Computed values

Calculations on Ba₄Nb₄O₁₁ (space group Cmmm, No. 65) with DFT (r2SCAN) yield a partial DOS of Ba 5d states at EF per eV and Ba atom of 0.077, a partial DOS of Nb 4d states at EF per eV and Nb atom of 1.02 and a partial DOS of O 2p states at EF per eV and O atom of 0.065.
With DFT (r2SCAN), we obtain for Eu4Re6O19 (space group I23) a partial DOS of Eu 5d states at EF per eV and Eu atom of 0.050, a partial DOS of Eu 4f states at EF per eV and Eu atom of 3.97, a partial DOS of Re 5d states at EF per eV and Re atom of 0.64 and a partial DOS of O 2p states at EF per eV and O atom of 0.13.
With r²SCAN+rVV10, we obtain for C₇H₁₄Cl₂N₄O₂Zn (space group P-1, No. 2) a Zn 3d PDOS per atom integrated over occupied states of 10, a VBM-referenced center of mass of the occupied Zn 3d partial DOS of -5.22 eV, a C 2p PDOS per atom integrated over occupied states of 2.6, a VBM-referenced center of mass of the occupied C 2p partial DOS of -5.49 eV, an O 2p PDOS per atom integrated over occupied states of 4.3 and a VBM-referenced center of mass of the occupied O 2p partial DOS of -4.58 eV.
Calculations on Na₂UHfN₄ (space group P2/m, No. 10) with DFT (r2SCAN) yield a mh* (5° from a) of 0.77 m₀, a hole mass along the b-axis of 0.93 m₀ and an effective hole mass along a direction tilted 5° from the normal to the a–b plane of 3.7 m₀.
Measurements on PtS (P42/mmc) find a density of 10.04 g/cm³ (298 K). With DFT (r2SCAN), we obtain for PtS (platinum(II) sulfide) (space group P4₂/m, No. 84) an elastic shear modulus of 55.7 GPa, a modulus of elasticity of 150 GPa, a negative ratio of transverse to axial strain of 0.34, a theoretical density of 11 g/cm³, an incompressibility K of 159 GPa and a universal elastic anisotropy (AU) of 0.41.
Calculations on C₃₂H₃₂N₂ (space group P-1, No. 2) with r²SCAN+rVV10 yield a stiffness coefficient c45 of 0.6 GPa, a stiffness coefficient c46 of -0.6 GPa and a stiffness coefficient c56 of -0.6 GPa.
Calculations on BiFeIO₆ (space group P-31c, No. 163) with r²SCAN shifted to the HSE06 gap yield a n⊥c (λ = 589 nm) of 1.07 and a refractive index for 589 nm light polarised parallel to the c-axis of 2.38.
With DFT (r2SCAN), we obtain for Y₂ScPt₇P₃ (space group I-4m2, No. 119) an avg. Im ε_inter for λ from 800 to 2500 nm of 23.
Calculations on K₃AgF₆ (space group P2₁/c, No. 14) with DFT (r2SCAN) yield a mean local plus induced spin moment per Ag atom of 2 μB.
Calculations on PtTeS (space group P3m1, No. 156) with r²SCAN+rVV10 yield a Pt 5d PDOS per atom integrated over occupied states of 8.5, a mean energy of the filled platinum 5d states measured from the Fermi level of -4.47 eV, a Te 5s PDOS per atom integrated over occupied states of 1.9, a mean energy of the filled tellurium 5s states measured from the Fermi level of -12.18 eV, a Te 5p PDOS per atom integrated over occupied states of 3.9 and a mean energy of the filled tellurium 5p states measured from the Fermi level of -4.31 eV.
With r²SCAN+rVV10, we obtain for TlGe3Br7 (space group C2/m) a cell volume per atom of 29 Å³ per atom.
With DFT (r2SCAN), we obtain for ZrBeGe (space group P6₃/mmc, No. 194) a density of states at the Fermi level of 0.11 per eV per atom.